Relaxed structures from a DFT study of La on Zr's site next to P on Si's site in ZrSiO4 (I41/amd)

They can include metastable forms, forms that only their symmetry keeps from distorting, and reference structures, such as a clean host or a free molecule. Many lattices were held, and may come from another functional. Learned potentials proposed many of the starting structures, and made any amorphous part.

A supercell with the defect (1 La, 64 O, 1 P, 15 Si and 15 Zr atoms, charge -2), relaxed in r2SCAN:
96
Lattice="6.6228 6.6228 5.988 -6.6228 -6.6228 5.988 6.6228 -6.6228 -5.988" pbc="T T T"
O 6.611 -6.185 -4.789
Si 6.647 -4.958 -3.73
O 7.867 -4.93 -2.684
O 5.439 -4.921 -2.643
Zr 3.404 -4.976 -2.21
O 3.307 -9.508 -1.821
O 3.303 -7.071 -1.82
O 3.372 -2.888 -1.791
O 9.867 -2.881 -1.802
O 6.64 -2.869 -1.166
Si 3.225 -8.291 -0.756
Zr 6.66 -4.965 -0.763
Si 9.934 -1.657 -0.755
Si 3.337 -1.657 -0.743
O 2.092 -4.978 -0.37
O 4.539 -4.975 -0.315
O 1.994 -8.306 0.281
O 4.553 -1.653 0.33
O 11.162 -1.704 0.296
O 2.114 -1.647 0.313
O 8.73 -1.616 0.335
O 4.362 -8.282 0.365
Zr 0 -8.271 0.743
Si 3.282 -4.978 0.726
Zr 0.011 -1.669 0.737
Zr 6.636 -1.67 0.75
O -0.036 -6.208 1.129
O -0.019 -10.373 1.173
O 6.62 -6.028 1.152
O -0.031 -3.74 1.155
O 6.636 -3.658 1.226
O 6.769 0.335 1.245
O 3.286 -6.195 1.803
O 3.303 -3.749 1.786
O 3.344 0.424 1.805
O 10.132 0.38 1.837
P 7.648 1.53 1.766
Si -0.043 -4.983 2.171
Zr 9.957 -1.661 2.24
Zr 3.334 -1.647 2.235
Zr 3.302 -8.297 2.263
Si 6.614 -4.889 2.274
O -1.213 -1.676 2.616
O 1.243 -1.662 2.616
O -1.214 -8.279 2.682
O 1.219 -8.276 2.672
O 5.419 -1.655 2.663
O 7.873 -1.675 2.69
O 1.184 -5.015 3.222
O -1.265 -5.009 3.252
O 5.388 -4.951 3.334
O 7.86 1.621 3.311
O 7.814 -4.952 3.36
O 5.342 1.687 3.486
Si 0.006 -8.285 3.741
Zr 3.301 -4.976 3.715
Si 0.013 -1.651 3.667
Si 6.635 -1.664 3.734
Zr -3.361 -4.98 3.763
Zr 3.428 1.652 3.767
O 3.374 -2.875 4.119
O -3.257 -7.055 4.193
O 3.287 -7.063 4.162
O 3.318 -0.456 4.164
O -0.011 -2.947 4.625
O 0.008 -0.379 4.65
O -0.011 -7.059 4.801
O 6.599 -2.895 4.793
O 6.651 -0.452 4.792
O 6.667 3.758 4.866
Zr -0.035 -4.97 5.088
Zr 6.513 1.646 5.126
Si 3.407 -1.682 5.217
Zr 6.531 -4.961 5.292
O 2.09 -4.953 5.447
O -4.534 -4.97 5.686
O -2.083 -4.964 5.651
O 4.434 -4.976 5.698
O 2.07 1.649 5.686
O 4.503 1.63 5.782
O 2.268 -1.75 6.34
O 4.628 -1.632 6.271
Si -3.294 -4.966 6.744
La -0.003 -1.677 6.746
Si 3.114 -4.998 6.786
Si 3.253 1.635 6.782
O 0.125 -3.985 7.122
O -3.299 -3.742 7.802
O 3.436 -3.746 7.84
O 3.233 0.415 7.846
O 3.244 2.861 7.838
Zr 3.336 -1.687 8.247
O -1.284 -1.652 8.833
O 1.301 -1.665 8.83
Si 0.008 -1.651 9.793
O -0.006 -0.417 10.852

A supercell with the defect (1 La, 64 O, 1 P, 15 Si and 15 Zr atoms, charge -2), relaxed in HSE06:
96
Lattice="6.6228 6.6228 5.988 -6.6228 -6.6228 5.988 6.6228 -6.6228 -5.988" pbc="T T T"
O 6.613 -6.181 -4.795
Si 6.644 -4.959 -3.731
O 7.859 -4.931 -2.678
O 5.438 -4.924 -2.64
Zr 3.401 -4.976 -2.208
O 3.306 -9.505 -1.823
O 3.305 -7.074 -1.821
O 3.372 -2.885 -1.795
O 9.872 -2.878 -1.804
O 6.639 -2.866 -1.162
Si 3.224 -8.291 -0.754
Zr 6.659 -4.966 -0.766
Si 9.937 -1.656 -0.754
Si 3.338 -1.656 -0.742
O 2.098 -4.978 -0.376
O 4.536 -4.975 -0.321
O 1.994 -8.304 0.284
O 4.552 -1.651 0.334
O 11.16 -1.701 0.302
O 2.119 -1.649 0.317
O 8.735 -1.621 0.339
O 4.357 -8.284 0.373
Zr 0 -8.27 0.742
Si 3.282 -4.978 0.726
Zr 0.014 -1.672 0.734
Zr 6.64 -1.671 0.75
O -0.039 -6.206 1.126
O 6.619 -6.022 1.146
O -0.033 -3.743 1.149
O -0.018 -10.377 1.168
O 6.635 -3.657 1.225
O 6.782 0.334 1.233
O 3.287 -6.191 1.807
O 3.303 -3.752 1.79
O 3.343 0.427 1.81
O 10.122 0.382 1.843
P 7.653 1.531 1.757
Si -0.045 -4.983 2.169
Zr 9.959 -1.659 2.241
Zr 3.337 -1.644 2.234
Zr 3.301 -8.3 2.266
Si 6.613 -4.888 2.273
O -1.209 -1.674 2.61
O 1.241 -1.66 2.61
O -1.213 -8.28 2.678
O 1.216 -8.278 2.669
O 5.424 -1.653 2.658
O 7.872 -1.675 2.687
O 1.179 -5.012 3.224
O -1.263 -5.007 3.256
O 5.39 -4.951 3.339
O 7.856 1.622 3.304
O 7.81 -4.952 3.364
O 5.33 1.682 3.506
Si 0.005 -8.285 3.74
Zr 3.301 -4.977 3.715
Si 6.636 -1.665 3.734
Si 0.015 -1.65 3.666
Zr -3.362 -4.979 3.765
Zr 3.424 1.652 3.775
O 3.373 -2.872 4.116
O -3.26 -7.058 4.19
O 3.288 -7.068 4.158
O 3.322 -0.46 4.161
O -0.012 -2.943 4.627
O 0.009 -0.381 4.653
O -0.012 -7.061 4.802
O 6.6 -2.893 4.796
O 6.65 -0.454 4.795
O 6.663 3.761 4.868
Zr -0.034 -4.968 5.082
Zr 6.504 1.644 5.123
Si 3.409 -1.682 5.218
Zr 6.532 -4.961 5.291
O 2.093 -4.955 5.443
O -2.085 -4.963 5.647
O -4.528 -4.969 5.681
O 4.432 -4.978 5.694
O 2.069 1.649 5.687
O 4.495 1.63 5.785
O 2.274 -1.742 6.346
O 4.628 -1.636 6.274
Si -3.292 -4.966 6.745
La -0.004 -1.675 6.745
Si 3.116 -4.998 6.786
Si 3.249 1.635 6.788
O 0.131 -3.988 7.106
O -3.299 -3.745 7.808
O 3.429 -3.748 7.846
O 3.243 2.859 7.846
O 3.231 0.418 7.855
Zr 3.335 -1.688 8.249
O 1.296 -1.664 8.825
O -1.281 -1.65 8.828
Si 0.007 -1.65 9.793
O -0.005 -0.421 10.857

A supercell with the defect (1 La, 64 O, 1 P, 15 Si and 15 Zr atoms, charge -2), relaxed in PBEsol:
96
Lattice="6.6228 6.6228 5.988 -6.6228 -6.6228 5.988 6.6228 -6.6228 -5.988" pbc="T T T"
O 6.611 -6.188 -4.799
Si 6.65 -4.959 -3.729
O 7.873 -4.93 -2.672
O 5.437 -4.921 -2.633
Zr 3.402 -4.976 -2.214
O 3.309 -9.511 -1.832
O 3.303 -7.069 -1.831
O 3.372 -2.892 -1.803
O 9.869 -2.883 -1.812
O 6.638 -2.872 -1.155
Si 3.228 -8.291 -0.756
Zr 6.658 -4.964 -0.762
Si 9.934 -1.655 -0.755
Si 3.335 -1.658 -0.743
O 2.088 -4.979 -0.384
O 4.541 -4.974 -0.326
O 1.996 -8.308 0.295
O 4.554 -1.653 0.341
O 11.164 -1.702 0.309
O 2.109 -1.648 0.324
O 8.727 -1.615 0.346
O 4.37 -8.281 0.375
Zr 0 -8.272 0.745
Si 3.28 -4.978 0.724
Zr 0.009 -1.668 0.738
Zr 6.635 -1.667 0.749
O -0.035 -6.21 1.12
O 6.622 -6.034 1.141
O -0.031 -3.737 1.145
O -0.018 -10.371 1.163
O 6.641 -3.657 1.213
O 6.759 0.336 1.234
O 3.285 -6.198 1.812
O 3.301 -3.747 1.796
O 3.343 0.421 1.818
O 10.134 0.38 1.847
P 7.653 1.534 1.763
Si -0.043 -4.983 2.173
Zr 9.954 -1.661 2.24
Zr 3.333 -1.647 2.235
Zr 3.302 -8.296 2.262
Si 6.616 -4.891 2.273
O -1.217 -1.677 2.607
O 1.245 -1.662 2.607
O -1.216 -8.277 2.671
O 1.222 -8.276 2.662
O 5.415 -1.658 2.653
O 7.874 -1.673 2.679
O 1.188 -5.015 3.234
O -1.269 -5.01 3.264
O 5.386 -4.952 3.344
O 7.861 1.625 3.321
O 7.817 -4.954 3.373
O 5.349 1.684 3.489
Si 0.006 -8.285 3.741
Zr 3.302 -4.976 3.711
Si 0.012 -1.65 3.67
Si 6.634 -1.665 3.735
Zr -3.358 -4.982 3.764
Zr 3.433 1.652 3.768
O 3.371 -2.879 4.11
O -3.258 -7.054 4.182
O 3.286 -7.058 4.152
O 3.317 -0.454 4.153
O -0.013 -2.951 4.636
O 0.008 -0.374 4.662
O -0.011 -7.057 4.813
O 6.599 -2.898 4.806
O 6.653 -0.45 4.805
O 6.666 3.756 4.875
Zr -0.034 -4.97 5.095
Zr 6.514 1.647 5.13
Si 3.405 -1.682 5.218
Zr 6.534 -4.962 5.291
O 2.088 -4.954 5.444
O -2.083 -4.966 5.641
O -4.539 -4.97 5.676
O 4.44 -4.976 5.685
O 2.069 1.649 5.672
O 4.507 1.629 5.773
O 4.628 -1.631 6.284
O 2.263 -1.753 6.352
Si -3.296 -4.967 6.745
La -0.002 -1.677 6.746
Si 3.123 -4.997 6.782
Si 3.252 1.634 6.783
O 0.116 -3.978 7.11
O -3.298 -3.74 7.814
O 3.441 -3.744 7.849
O 3.244 2.864 7.849
O 3.232 0.411 7.858
Zr 3.336 -1.687 8.248
O 1.304 -1.666 8.819
O -1.289 -1.65 8.821
Si 0.007 -1.65 9.792
O -0.007 -0.414 10.861

A supercell with the defect (1 La, 64 O, 1 P, 15 Si and 15 Zr atoms, charge -2), relaxed in RPBE:
96
Lattice="6.6228 6.6228 5.988 -6.6228 -6.6228 5.988 6.6228 -6.6228 -5.988" pbc="T T T"
O 6.61 -6.193 -4.79
Si 6.652 -4.959 -3.728
O 7.881 -4.929 -2.684
O 5.437 -4.92 -2.639
Zr 3.403 -4.976 -2.21
O 3.316 -9.516 -1.823
O 3.302 -7.065 -1.823
O 3.37 -2.895 -1.793
O 9.861 -2.888 -1.803
O 6.642 -2.875 -1.163
Si 3.229 -8.292 -0.757
Zr 6.662 -4.966 -0.763
Si 9.935 -1.655 -0.755
Si 3.337 -1.656 -0.743
O 2.082 -4.979 -0.371
O 4.546 -4.977 -0.315
O 1.993 -8.314 0.285
O 4.56 -1.653 0.332
O 11.17 -1.71 0.298
O 2.108 -1.642 0.315
O 8.725 -1.608 0.339
O 4.375 -8.276 0.366
Zr 0.001 -8.271 0.745
Si 3.28 -4.979 0.726
Zr 0.013 -1.669 0.737
Zr 6.637 -1.668 0.751
O -0.033 -6.213 1.127
O 6.624 -6.042 1.149
O -0.021 -10.367 1.173
O -0.03 -3.734 1.154
O 6.638 -3.657 1.221
O 6.741 0.333 1.258
O 3.285 -6.203 1.804
O 3.301 -3.743 1.787
O 3.348 0.419 1.808
O 10.141 0.377 1.835
P 7.648 1.533 1.767
Si -0.043 -4.983 2.173
Zr 9.958 -1.661 2.239
Zr 3.336 -1.646 2.234
Zr 3.304 -8.297 2.263
Si 6.615 -4.894 2.273
O -1.219 -1.678 2.617
O 1.251 -1.665 2.618
O -1.221 -8.275 2.681
O 1.225 -8.273 2.67
O 5.412 -1.656 2.663
O 7.881 -1.68 2.69
O 1.191 -5.016 3.225
O -1.274 -5.012 3.254
O 5.381 -4.957 3.334
O 7.868 1.629 3.324
O 7.818 -4.954 3.365
O 5.352 1.688 3.471
Si 0.007 -8.283 3.742
Zr 3.3 -4.975 3.711
Si 0.015 -1.651 3.671
Si 6.636 -1.667 3.736
Zr -3.362 -4.98 3.763
Zr 3.439 1.653 3.765
O 3.376 -2.882 4.116
O 3.288 -7.055 4.161
O -3.255 -7.048 4.191
O 3.31 -0.449 4.163
O -0.014 -2.953 4.633
O 0.011 -0.374 4.657
O -0.009 -7.053 4.808
O 6.595 -2.903 4.797
O 6.657 -0.446 4.794
O 6.674 3.752 4.866
Zr -0.04 -4.969 5.095
Zr 6.514 1.646 5.126
Si 3.404 -1.681 5.217
Zr 6.528 -4.962 5.292
O 2.083 -4.947 5.449
O -2.079 -4.964 5.65
O -4.544 -4.97 5.686
O 4.44 -4.976 5.693
O 2.067 1.648 5.678
O 4.512 1.63 5.779
O 2.256 -1.762 6.341
O 4.629 -1.622 6.276
Si -3.297 -4.966 6.744
La -0.002 -1.679 6.747
Si 3.118 -4.998 6.784
Si 3.253 1.634 6.78
O 0.101 -3.975 7.132
O -3.293 -3.736 7.804
O 3.443 -3.741 7.839
O 3.226 0.407 7.845
O 3.242 2.868 7.837
Zr 3.335 -1.688 8.245
O -1.29 -1.655 8.829
O 1.307 -1.663 8.824
Si 0.009 -1.65 9.791
O -0.007 -0.41 10.852
